{"compound": "monoclinic Gd2OCl4", "space_group": "P21/m", "method": "r2SCAN meta-GGA", "net magnetic moment [μB per atom]": 0.00}
{"compound": "orthorhombic LuRhGe2", "space_group": "Pnma", "method": "r2SCAN meta-GGA", "formation energy [eV per atom]": -0.79}
{"compound": "tetragonal K2ThCl6", "space_group": "I4/mmm", "method": "r²SCAN+rVV10", "volume [Å³ per atom]": 33.0}
{"compound": "tetragonal Nb2Ni3CdSn3", "space_group": "I-4m2", "method": "r2SCAN meta-GGA", "computed band gap [eV]": 0.00}
{"compound": "cubic La2CrReN6", "space_group": "Fm-3m", "method": "r2SCAN meta-GGA", "formation energy [eV per atom]": -0.85}
{"compound": "LiNi2Ga", "space_group": "Fm-3m", "method": "r2SCAN meta-GGA", "shear modulus [GPa]": 57, "Young's modulus [GPa]": 150}
{"compound": "monoclinic Sr2ScOsO6", "space_group": "C2/m", "method": "HSE06 hybrid DFT", "computed least direct gap [eV]": 2.16}
{"compound": "Li4Mn2ZnGeAs2", "space_group": "Imm2", "method": "r2SCAN meta-GGA", "largest atomic moment [μB]": 4.01, "magnetisation [T]": 0.00, "size of the spin polarisation at Fermi level [%]": 16, "lead of parallel spins over the best other order [meV per magnetic atom]": -371}